Calculated properties

formula & space group & case & theory & computed bandgap energy [eV] \\
\hline
orthorhombic gallium orthoniobate & No. 63 & - & LC-ωPBE & 10.82 \\
rhombohedral B$_{2}$AsSb & No. 160 & in the B$_{2}$PSb lattice & DFT-LDA & 0.46 \\
cubic K$_{3}$TeH & No. 221 & - & HSE & 3.86 \\
tetragonal MgMo$_{2}$Au$_{3}$ & No. 123 & - & GGA-PBEsol & 0.00 \\
trigonal CsNaAsH & No. 156 & - & HSE & 1.61 \\
hexagonal YZr$_{2}$Al$_{6}$ & No. 191 & - & HISS & 0.00 \\
triclinic ordered WS$_{0.5}$Se$_{1.5}$ & No. 2 & - & rVV10 & 0.00 \\
monoclinic Nb$_{2}$MoO$_{8}$ & No. 8 & - & PBEsol+U & 1.22 \\